First-principles data

We ran rev-vdW-DF2 on the reaction Ru(CH3)Cp(CO)* → Ru(CH3)(Cp)* + CO* on Ru(0001) (remark: this method puts whole depositions too far uphill) and found that its reaction energy for separately adsorbed reactants and products is -0.35 eV.

We ran HSE06-D3//r2SCAN+rVV10 on InCl3 on the unpassivated (111) face of bixbyite-phase In2O3 (non-dissociative adsorption, θ = 0.56 nm⁻²) (remark: not checked against measurements; counts from the monomer, though the vapour can be largely dimers) and found that its adsorption energy, defined as E(adsorbate/surface) − E(surface) − E(free adsorbate) is -2.88 eV.

When an O atom (bonded to 1 In, 1 Ga and 2 Zn; 2.78 Å from the defect) at an O vacancy holding one H (charge -1; as H on metal; the missing O was bonded to 1 In and 3 Zn; nearest metals In at 1.4 Å, Zn at 2.2 Å, Zn at 2.4 Å, Zn at 3.0 Å and In at 3.2 Å) in amorphous InGaZnO4 is calculated with LAK on r2SCAN geometries (remark: such values missed their lab check; a learned potential made the glass; metals trap two of the electrons, and in HSE06 such forms are almost never as stable as charge +1; includes a lasting rearrangement of the glass), the nuclear quadrupole coupling constant C_Q of ¹⁷O is 3.44 MHz.

When N on O's site in HfSiO4 (space group I41/amd) (charge +3, spin 1, about C1 symmetry, nucleus: Si with 4 O at 1.58 to 1.77 Å, 2.4 Å from the atom with the most spin) is calculated with PBEsol on HSE06 geometries (remark: this charge is never the stable one; a lower, rearranged state exists; the isotropic part lacks core polarization), the isotropic ²⁹Si hyperfine parameter A_iso is -23.3 MHz and the axial spin-dipolar term b of the ²⁹Si A-tensor (A∥ = a_iso + 2b) is -2.49 MHz.

We ran r2SCAN on Lu-doped wurtzite AlN with Lu on 16.7% of cation sites ((0001) thin film, in-plane biaxial strain -1%, one Al40Lu8N48 quasirandom supercell, homogeneous ferroelectric switching along the path through the planar h-BN-like configuration) (remark: not checked against measurements) and found that its barrier height for polarization switching is 459.3 meV per formula unit, its total energy change on polarization reversal with the dopant configuration frozen is 3.5 meV per formula unit and its c-axis spontaneous polarization, half the polarization change on switching is 127.0 μC/cm².

We ran r2SCAN on polar orthorhombic HfO2 (space group Pca2₁) ((101) film, equibiaxial strain -2% (tensile positive)) (remark: not checked against measurements) and found that its mean static dielectric constant at fixed strain is 20.6, its low-frequency dielectric constant along the growth direction at constant strain is 21.4, its orientationally averaged ε_∞ is 4.72, its static dielectric constant along the long a axis at fixed strain is 18.7, its static dielectric tensor component ε_22 at constant strain is 21.3 and its κ along the polar axis c (static, fixed strain) is 21.8.

When a C atom (bonded to 3 H and C) of intact adsorbed EtI on clean (110) surface of molybdenum (adsorption density 0.89 nm⁻²) is calculated with RPBE ΔSCF on r2SCAN+rVV10 geometries (remark: its lab check passed, but had no case like this; at best metastable, as a reacted form is lower), the Fermi-referenced C 1s XPS binding energy calibrated to a single measured peak is 284.67 eV.

We ran r2SCAN+rVV10//rev-vdW-DF2 on the reaction Mo(NH)Cl* → Mo(NH)* + Cl* on Mo/N-terminated β-Mo2N(001) (remark: the same calculation in rev-vdW-DF2 missed its lab check; the top lies below the separated reactants or products) and found that its intrinsic activation energy of the surface step, from the adsorbed reactant is 0.94 eV.

We ran r2SCAN+rVV10 on a (11-20)-cut slab of B4 (wurtzite, P63mc) ZnO with 14 cationic layers and vacuum on both sides (pristine surface) (remark: not checked against measurements) and found that its mean interplanar spacing of cation planes 1 and 2 over both film surfaces, indexed from each surface inwards is 1.335 angstrom, its mean interplanar spacing of cation planes 2 and 3 over both film surfaces, indexed from each surface inwards is 1.686 angstrom, its mean interplanar spacing of cation planes 3 and 4 over both film surfaces, indexed from each surface inwards is 1.585 angstrom, its mean interplanar spacing of cation planes 4 and 5 over both film surfaces, indexed from each surface inwards is 1.625 angstrom, its mean interplanar spacing of cation planes 5 and 6 over both film surfaces, indexed from each surface inwards is 1.607 angstrom and its mean interplanar spacing of cation planes 6 and 7 over both film surfaces, indexed from each surface inwards is 1.617 angstrom.

When the gas-phase reaction WCl5 + Si(NH2)4 → W(NH2)Cl4 + SiCl(NH2)3 (second reactant: a molecular model of an amino group; surface modeled: silicon nitride) is calculated with ωB97X-D3(BJ), the newly formed W–N bond distance in product 1 is 1.89 angstrom, the W–N Mayer bond order in the first product (new bond) is 1.41, the q_W (Hirshfeld, product 1) is 0.55 e, the r(Si–Cl) for the bond formed in the second product is 2.07 angstrom, the Mayer bond order (MBO) of the newly formed Si–Cl bond in the second product is 1.10 and the Hirshfeld partial charge q(Si) in the second product is 0.44 e.

We ran ωB97M-V/C-PCM//B3LYP-D4 on Si–N bond scission by aqueous HF/CH3COOH in the SiN_x model cluster Si(NH2)3-N(SiH3)2 (microsolvated by 3 additional H2O, c(preassociated etchant) = 1 mol/L, associative path) (remark: this method missed its lab check; probably overstates the barrier, as another protonated group would leave first; another path, with a much lower barrier, may be taken instead; ωB97M-V's Si-N barriers are far below those from measured etch rates) and found that its Gibbs energy of activation at 25 °C taken as the largest increase from the reactants or any preceding minimum on or off the reaction path is 89.3 kJ mol⁻¹ and its base-10 logarithm of the per-bond Eyring rate in s⁻¹ at 25 °C and a pre-associated etchant concentration of 1 mol L⁻¹ is -2.9.

We ran HSE06 ΔSCF on r2SCAN geometries on a metal with a share of the trapped electrons at interstitial H (charge -1; with two electrons trapped on metals) in amorphous In-Ga-Zn oxide (In:Ga:Zn = 2:3:1) (remark: not checked against measurements; a learned potential made the glass; without the cell's charged background, about 0.2 eV higher per unit of positive charge; some sites may ionize in a larger cell; some sites include a lasting rearrangement of the glass; most sites are probably less stable than at charge +1) and found that its Ga 2p core-level shift (CLS) averaged over 7 Ga sites and referenced to the mean Ga binding energy in the defect-free film is -0.70 eV, its minimum Ga 2p core-level shift (CLS) across 7 Ga sites, referenced to the mean Ga binding energy in the defect-free film is -0.88 eV and its XPS binding-energy shift of Ga 2p from the gallium average in the defect-free film (highest value among 7 sites where the probed atom is Ga) is -0.34 eV.

When O at an asymmetric GB (Σ75, 52.2°, (3 -4 0)/(2 -11 10)) in NiAl (CsCl prototype) (lowest-energy configuration found, 4.88 solute atoms/nm²) is calculated with r2SCAN + Landauer transport (remark: this method missed its lab check on pure metals' clean boundaries; the solute changed the boundary's structure; a lower structure may exist; may not be converged), the impurity-induced excess boundary resistance (resistance × area) is 0.564 fΩ m², the specific resistance is 1.29 fΩ m², the average probability that an electron coming from the (3 -4 0) grain is reflected is 56.8 %, the average probability that an electron coming from the (2 -11 10) grain is reflected is 57.2 % and the specific Landauer conductance (per unit area) is 0.4430 ×10¹⁵ S/m².

We ran r2SCAN on C impurity at the fcc Cu Σ9[1-10](111)/(-1-15) asymmetric tilt grain boundary (best interstitial site found, one segregated atom per 1.00 nm² of boundary plane) (remark: this method missed its lab check) and found that its segregation energy from interstitial solution in bulk copper (negative when the solute is bound) is -0.67 eV.

We ran r2SCAN+rVV10 on a surface O atom (bonded to Si, and to Si of the adsorbate; 0.4 Å below the adsorbate-free surface's top heavy atom) beside the adsorbed product of the step O-Si(nPr)(OMe)2* + H2O → O-Si(nPr)(OH)(OMe)* + MeOH (earlier: Si(nPr)(OMe)3 binds at O-H and loses OMe as MeOH) on silanol-terminated SiO2 (α-cristobalite, (101) face) with 4.9 single ≡Si–OH sites per nm² (adsorption density 0.61 nm⁻²) (remark: the product may have lower forms) and found that its bond length d(O-Si) is 1.61 angstrom and its distance from surface O to the bonded Si atom of the adsorbate is 1.63 angstrom.

We ran PBEsol on the band of the O-H stretch of weakly hydrogen-bonded OH bonded to two Al (2 modes per cell) at the reacting site after the step O-H* + O-MoF5* → (O)2MoF4* + HF (earlier: MoF6 binds at O-H and loses F as HF) on hydroxylated α-Al2O3(0001) surface with 15.3 bridging OH groups per nm² (in-plane cell area of 1.4 nm²) (remark: not checked against measurements; the product may have lower forms; rough, from few k-points) and found that its in-plane IR intensity per cell (x + y) is 25 km/mol.

When V_{O}–V_{Hf} in HfZrO4 (HZO) (space group Pc, monoclinic) (polar orthorhombic phase, Hf and Zr in alternate (001) planes, charge -1, spin 1/2, on the O site with 2 Hf and 1 Zr at a mean 2.11 Å, about C1 symmetry, nucleus: O with 1 Hf at 2.09 Å and 2 Zr at 2.10 to 2.12 Å, 2.72 Å from the atom with the most spin) is calculated with HSE06 (remark: this charge is never the stable one), the integrated p spin density inside the atomic PAW sphere is 0.016 electrons.

We ran PBEsol on a 3-atom Co cluster on Si0.5Ge0.5(100)-(2×1), with one H on each dimer atom (lowest form found, including any reaction with the surface) (remark: the same calculation in r2SCAN+rVV10 missed its lab check; an atom lies within the surface; includes the cost of raising sunken adatoms to the surface; it reacts with the surface, and a lower structure may well be missing; its magnetic state differs between methods) and found that its E_b/n relative to isolated adatoms (positive = attractive) is 0.38 eV.

When the Co + Rb system (two neutral atoms in free space) (unrestricted formalism, lowest electronic state obtained) is calculated with scalar-relativistic r2SCAN, the number of excess majority-spin electrons at a distance of 1.3 Å is 0.00, the number of excess majority-spin electrons at a distance of 1.4 Å is 0.00, the number of excess majority-spin electrons at a distance of 1.5 Å is 0.00, the number of excess majority-spin electrons at a distance of 1.6 Å is 0.00, the number of excess majority-spin electrons at a distance of 1.8 Å is 2 and the number of excess majority-spin electrons at a distance of 2 Å is 2.

We ran LDA on rutile TiO2 ((101) film strained 50% of the way to the lattice of RuO2, space group P21/c, the ideal rutile cell's axes, single domain at 0 K and fixed strain) (remark: the same calculation in r2SCAN+rVV10 missed its lab check; undoped rutile TiO2 comes out much too soft) and found that its relative permittivity normal to the film between −1 and +1 MV/cm is 226, its through-thickness polarization induced by a 1 MV/cm field is 19.90 μC/cm² and its stored energy density at an out-of-plane field of 1 MV/cm is 9.11 J/cm³.

We ran r2SCAN ΔSCF on r2SCAN+rVV10 geometries on a surface Al atom (bonded to 9 Al, and to C of the adsorbate; 0.1 Å above the adsorbate-free surface's top heavy atom) beside the adsorbed product of the step Mo(CO)6 → Mo(CO)5* + CO* on clean (111) surface of aluminum (adsorption density 0.91 nm⁻²) (remark: its lab check passed, but had no case like this; the product may have lower forms) and found that its Fermi-referenced Al 2p3/2 XPS binding energy calibrated to a single measured peak is 72.93 eV, its Al 2p3/2 relative binding energy (substrate line set to zero) is 0.28 eV, its ΔBE_initial(Al 2p3/2) vs. substrate peak is 0.19 eV and its Al 2p3/2 final-state shift vs. the substrate line is 0.09 eV.

We ran harmonic transition-state theory on rev-vdW-DF2 on the conversion of adsorbed Rh(CH2CHCH2)3 and adsorbed oxygen into adsorbed Rh(CH2CHCH2)2(CH2CHCH) and adsorbed OH on Rh(111) (remark: this method missed its lab check on barriers; a lower path, on which other bonds change too, may exist) and found that its base-10 logarithm of the per-site forward rate constant in s⁻¹ at 200 °C and unit coverages is 6.3, its base-10 logarithm of the per-site forward rate constant in s⁻¹ at 300 °C and unit coverages is 7.5, its base-10 logarithm of the per-site forward rate constant in s⁻¹ at 400 °C and unit coverages is 8.4 and its lg(k_rev/s⁻¹) at 300 °C, site-normalised, unit coverages is -10.7.

When a free-standing 1.16 nm thick (100) film of Ir (space group Fm-3m) (6 atomic layers, with 6.7 H atoms/nm² adsorbed in an ordered layer on the top face, 300 K, current along [001]) is calculated with PBEsol on rescaled r2SCAN geometries (remark: not checked against measurements), the ballistic conductance divided by width (G_b/W) is 21.7 G₀/nm, the ballistic conductance per unit cross-sectional area is 1.46 ×10¹⁵ S/m², the ballistic conductance per unit area relative to bulk is 0.709, the CRTA conductivity divided by the bulk value at identical τ is 0.494 and the G_bal/G_bal,clean along the same crystal direction is 0.827.

We ran RPBE on RuAl (ruthenium aluminide) (space group Pm-3m, cubic) ([211] tensile deformation with full transverse and shear relaxation) (remark: the same calculation in r2SCAN missed its lab check; in r2SCAN an instability sets in before the peak) and found that its theoretical tensile strength, taken at the first true-stress peak is 23.0 GPa.

We ran a mean-field microkinetic model on r2SCAN+rVV10//rev-vdW-DF2 (worse than guessing on published processes) on thermal ALD of NiSi2 on Si-terminated NiSi2(111) from NiCl2, then SiH4 (doses: 10 Pa for 2 s then 100 Pa for 10 s, with 5 s purges) (remark: this model missed its lab check; growth from the precursor alone may be false; some by-products' volatility is assumed; saturation is unsure, as dense layers rebuild the surface; self-limited growth; the amount may depend on the film's assumed reach) and found that its net Ni atom uptake per ALD cycle at 400 °C is 15 atoms/nm² and its net Si atom uptake per ALD cycle at 400 °C is 21 atoms/nm².

When a ferroelectric o-phase (Pca21) Hf0.5Zr0.5O2 (111) layer between two grounded Ru (0001) contacts (6 cation planes thick, ordered alloy, hcp Ru strained to fit the film, abrupt single-domain model, polarization counted from cubic fluorite, with La in place of all the outermost cations and 1/2 O removed for each outermost cation at its top interface, polarized away from the top interface, at the interface that the polarization points toward) is calculated with r2SCAN+rVV10 (remark: not checked against measurements), the d(outermost film cations–first electrode plane) is 2.82 angstrom, the intralayer buckling of the electrode's 1st layer is 0.17 angstrom, the total Bader charge in the interface-side half of the electrode slab is -0.63 e/nm², the mean QTAIM charge of the outermost O atoms in the film is -1.27 e and the height of the film's outermost O atom relative to its last cation plane is 0.81 angstrom.

We ran PBEsol on migration of the P_{Si}–V_{Si} pair in CaF2-type cobalt disilicide (path: the lowest for long-range travel) (remark: not checked against measurements) and found that its lowest eigenvalue of the saddle-point elastic dipole tensor relative to the orientation-averaged ground state (positive for lattice expansion) is -3.2 eV, its ΔP_2 (ΔP_1 ≤ ΔP_2 ≤ ΔP_3), principal values of the saddle-point elastic dipole minus the orientation-averaged ground-state dipole, positive = expansive is -1.4 eV and its maximum eigenvalue of the elastic dipole difference P_saddle − ⟨P_gs⟩, with ⟨ ⟩ the average over orientations (positive = expansive) is 16.2 eV.

When polar orthorhombic (Pca21) ZrO2 with In on 3.12% of the cation sites and Ta on 3.12% of the cation sites (stress-free, one quasi-random Zr30InTaO64 cell, single domain, axis 1 the long one and 3 along the polarization as counted from fluorite) is calculated with r2SCAN (remark: not checked against measurements), the elastic stiffness C44 is 85 GPa, the elastic stiffness C55 is 81 GPa and the elastic stiffness C66 is 119 GPa.

We ran scalar-relativistic r2SCAN on the Be + Rb system (two neutral atoms in free space) (unrestricted formalism, lowest electronic state obtained) and found that its expectation value of S² at a separation of 2.4 Å is 0.77, its expectation value of S² at a separation of 2.6 Å is 0.76, its expectation value of S² at a separation of 2.8 Å is 0.77 and its expectation value of S² at a separation of 3 Å is 0.77.

We ran r2SCAN+rVV10 on a single Ir atom on unsupported pristine monolayer hexagonal BN at 2% equibiaxial tensile strain (remark: not checked against measurements; assumes that the spin changes freely) and found that its ΔE‡ for passage through the sheet, relative to the landing site is 4.39 eV.

When the Li + Hf system (two neutral atoms in free space) (lowest state found, referenced to the free atoms) is calculated with scalar-relativistic LDA (remark: not checked against measurements), the interatomic potential at 0.125 Å is 9115.2 eV, the interatomic potential at 0.15 Å is 6516.2 eV, the interatomic potential at 0.2 Å is 3607.9 eV, the interatomic potential at 0.25 Å is 2179.6 eV, the interatomic potential at 0.3 Å is 1414.6 eV and the interatomic potential at 0.35 Å is 964.6 eV.

We ran r2SCAN on P_{Si}–P_{C} in 4H-silicon carbide (space group P63mc, hexagonal) (ground-state structure at each charge state q) (remark: not checked against measurements) and found that its defect relaxation volume for q = 0 is 11.1 Å³, its formation energy sensitivity to equibiaxial tensile strain in the (001) plane for the defect with charge 0, ∂E_form/∂ε is -301 meV/%, its minimum ∂E_form/∂ε over orientations, uniaxial tension along [100] with lateral relaxation, charge state 0 is -138 meV/% and its strain sensitivity of the defect formation energy under [100] uniaxial tensile stress, signed maximum over orientations (q = 0) is -84 meV/%.